{"formula": "S substituting for Co at the Σ9 (221)[1-10] symmetric tilt grain boundary in fluorite CoSi2", "case": "one solute atom per 1.27 nm²", "xc": "RPBE", "remark": "not checked against measurements", "segregation energy from a substitutional site in bulk CoSi2 (negative if bound) (most stable site) [eV]": -0.03}